Computed values

| Formula | Space group | System | Functional | Remark | Surface energy [J/m2] |
|---|---|---|---|---|---|
| HfMn2P2 (100) | #139 | 3.8 Å film | DFT (LDA) | - | 2.4 |
| Ca2WO5 (001) | #5 | 10.7 Å film | DFT-r2SCAN | - | 0.7 |
| V3W3Mo2 (100) | #71 | 6.1 Å film | r2SCAN+rVV10+SOC | doubtful: the cells may differ in a second way, such as a distortion that only some of them made, so their differences needn't come from the stated change | 3.9 |
| NaPoSe2 (101) | #141 | 10.7 Å film | AM05 | doubtful: it includes the strain energy of another functional's geometry | 0.2 |
| CuAl2Se4 (101) | #121 | 19.1 Å film | DFT-HSE06 | doubtful: it includes the strain energy of another functional's geometry | 0.6 |
| HfZr4C4N (110) | #139 | 9.3 Å film | DFT-HSE06 | doubtful: it includes the strain energy of another functional's geometry | 1.7 |
| Ca3Mg2Ag (110) | #123 | 10.5 Å film | DFT-r2SCAN | - | 0.6 |
| Nb2V3Fe | P63/mmc | (10-10) surface, 4.3 Å film | PET-OMat-S (machine-learned potential) | - | 2.6 |
| HfZrN | P3m1 | (11-20) surface, 4.8 Å film | DFT-r2SCAN | - | 2.2 |
| Ba2Ag2S2Se (001) | #12 | 11.9 Å film | DFT-HSE06 | - | 0.3 |
| Ba2PdGe (11-20) | #160 | 9.0 Å film | DFT-PBEsol | - | 0.6 |
| lutetium orthoniobate (LuNbO4) | #12 | (001) facet, 20.2 Å film | MACE-MPA-0 (machine-learned potential) | - | 1.0 |
| CdHg2Te3 | F222 | (110) surface, 4.5 Å film | DFT-PBEsol | - | 0.3 |
| Ba2CaSeO6 (110) | #225 | 11.5 Å film | SevenNet-l3i5 (machine-learned potential) | - | 1.0 |
| MgMnSi | P4/nmm | (100) surface, 7.6 Å film | HSEsol | doubtful: it includes the strain energy of another functional's geometry | 1.3 |
| Ba4Bi2S (010) | #12 | 9.6 Å film | DFT-r2SCAN | - | 0.6 |
| Nb2VSe4 (010) | #12 | 6.9 Å film | DFT-r2SCAN | not the ground state | 0.9 |
| Pt4Pd3Sb (100) | #139 | 4.0 Å film | DFT-HSE06 | doubtful: it includes the strain energy of another functional's geometry | 1.6 |
| Cs3Rb2I5 | C2/m | (100) surface, 15.3 Å film | PET-MAD-S 1.6 (machine-learned potential) | - | 0.2 |
| CoPt2Cu (110) | #123 | 7.6 Å film | DFT (LDA) | doubtful: it includes the strain energy of another functional's geometry | 2.6 |
| Cd2CuP2O8 (001) | #2 | 19.5 Å film | DFT-PBEsol | - | 0.4 |
| Ga3Al2P2Sb3 (11-20) | #160 | 8.3 Å film | PET-OMat-S (machine-learned potential) | - | 0.5 |
| Rh3Ga2Al2 (0001) | #166 | 6.7 Å film | DFT-PBEsol | - | 1.3 |
| ScNi2Sb (10-10) | #194 | 10.9 Å film | DFT (LDA) | doubtful: it includes the strain energy of another functional's geometry | 2.0 |
| LiC2HO2 (110) | #2 | 8.9 Å film | DFT-r2SCAN | - | 0.2 |
| WRh5 | P-62m | (10-10) surface, 16.3 Å film | rMS-RPBEl | doubtful: it includes the strain energy of another functional's geometry | 2.8 |
| Y2CrMoCSi2 (010) | #8 | 3.7 Å film | r2SCAN+rVV10 | doubtful: it includes the strain energy of another functional's geometry | 2.2 |
| Ga2Al3As3Sb2 | I-4m2 | (100) surface, 6.2 Å film | DFT-PBEsol | - | 0.7 |
| TiWNi2Si2 (010) | #11 | 9.0 Å film | DFT-r2SCAN | - | 2.7 |
| CsIF (110) | #139 | 9.3 Å film | PBEsol+D3 | - | 0.2 |
| Cs5CuAs2 (10-10) | #166 | 7.1 Å film | r2SCAN+D3(BJ)-ATM | doubtful: it includes the strain energy of another functional's geometry | 0.3 |
| Hf2Rh2Au (100) | #127 | 3.7 Å film | DFT-r2SCAN | - | 1.8 |